First-principles data

crystal & symmetry & case & functional & remark & result & experimental value \\
\hline
AgAl$_5$ & P4/mmm & Cd dopant on an Al site (site 1 of 3), substituted fraction x = 1/20 & HSE06 & - & density of states N(E) averaged over approximately E$_F$ ± 0.4 eV 0.344 states/eV per atom & - \\
Pd$_3$NiSi$_4$ & Pm & - & PET-OMat-S (machine-learned potential) & - & compression modulus 147 GPa & - \\
C15 TiCo2 & Fd-3m & Al substituting for Ti, 1 in 8 & optB86b-vdW & - & density of states N(E) averaged over approximately E$_F$ ± 0.4 eV 1.415 states/eV per atom & - \\
SbInSeTe$_2$ & R3m & freestanding sheet, 1 ML & PBEsol+D3(BJ) & doubtful & valence band maximum below the vacuum level 4.7 eV & - \\
IrSi & P21/c & - & r2SCAN & - & lattice parameter a 4.603 Å; b lattice parameter 4.537 Å; length of lattice vector c 5.762 Å; crystallographic density D$_x$ 13.26 g/cc; avg. NN distance r$_{NN}$ 2.395 Å; conventional unit cell angle β 113.5 ° & IrSi (MnP type, Pnma): density = 13.067 g/cm³ (X-ray density) \\
ordered LiCl$_{0.5}$Br$_{0.5}$ & I-42d & I dopant on a Cl site, substituted fraction x = 1/8 & DD-r²SCANH & - & calculated maximum gap around the Fermi energy 7.461 eV; calculated E$_{gap}$ (HOMO-LUMO) 7.461 eV & - \\
Ba$_2$AgPd$_3$Zn$_4$ & C222 & - & r2SCAN & - & compression modulus 58 GPa & - \\
TiFeTe & F-43m & Cl substituting for Te, 1 in 16 & HISS & - & calculated maximum gap around the Fermi energy 0.416 eV; net spin magnetization integrated over the cell 1 Bohr magnetons; largest on-site spin moment 2.120 Bohr magnetons & - \\
A15 Ta$_3$Sn & - & Bi dopant on a Sn site, 12.5% Bi-doped & TASK & - & density of states N(E) averaged over approximately E$_F$ ± 0.4 eV 0.824 states/eV per atom & - \\
ScCuSe2 & - & (110) film, about 11 Å thick (on the ordered crystal's own axes), with S for the outermost Se & LDA & - & calculated direct gap E$_g$,dir 1.180 eV & - \\
Al4N2PAs & R3m & - & r2SCAN & - & lattice parameter a 3.487 Å; length of lattice vector c 35.21 Å & - \\
In$_5$AlAs$_5$Sb & P3m1 & neutral vacant As site (site 5 of 5), 36-atom supercell, referenced to the pure elements & PBEsol & doubtful & formation enthalpy 2.4 eV & - \\
Hf$_6$SiBi$_2$ & P31m & neutral vacant Bi site, 27-atom supercell, referenced to the pure elements & HSE06 & doubtful: it includes the strain energy of another functional's geometry & formation enthalpy 3.4 eV & - \\
TiSn2S6 & R-3 & - & rev-vdW-DF2 & - & ΔE$_f$ -0.8 eV/atom & - \\
elemental silicon & C2/m & (100)-oriented surface, 12.0-Å-thick slab passivated with hydrogen & r²SCAN+rVV10 & - & E$_{vac}$ − E$_{CBM}$ 3.6 eV & - \\
MgLa$_2$Al & P4/mmm & neutral Mg-on-Al antisite, 32-atom supercell, referenced to the pure elements & HSE06 & doubtful: it includes the strain energy of another functional's geometry & formation enthalpy 0.5 eV & - \\
NbCu$_2$ & P6$_3$/mmc & (10-10)-oriented surface, thickness t = 12.5 Å & PET-MAD-S 1.6 (machine-learned potential) & - & surface energy 2.2 J m-2 & - \\
BaCa2Au2 & Cmc21 & (010) surface, 14.6 Å film & PET-MAD-S 1.6 (machine-learned potential) & - & surface energy 0.6 J m-2 & - \\
Cs4Au2AsBi & Amm2 & neutral As vacancy, 32-atom cell & AM05 & doubtful & calculated maximum gap around the Fermi energy 0.878 eV & - \\
BaPt$_3$ & R-3m & (11-20)-oriented surface, thickness t = 9.1 Å & r2SCAN & - & surface energy 1.3 J m-2 & - \\
ScPd$_5$Sb & P4/mmm & neutral Sc-on-Sb antisite, 28 atoms/cell & MN15-L & - & density of states N(E) averaged over approximately E$_F$ ± 0.4 eV 0.245 states/eV per atom & - \\
ordered HfS$_{1.5}$Se$_{0.5}$ & P2$_1$/m & freestanding sheet, 1 ML & MGGAC & doubtful & E$_{vac}$ − E$_{CBM}$ 5.2 eV & - \\
YZr$_2$N$_3$ & I4/mmm & P dopant on a N site (next to 1 Y and 5 Zr), substituted fraction x = 1/15 & r2SCAN & - & lattice parameter a 3.347 Å; length of lattice vector c 14.20 Å; average distance from the dopant site to its 6 nearest neighbors 2.509 Å; change in cell volume per atom 3.530 % & - \\
In$_6$Ga$_2$TeSe$_7$ & Cm & freestanding sheet, number of layers: 2 & HSE12 & doubtful & valence band maximum below the vacuum level 6.0 eV & - \\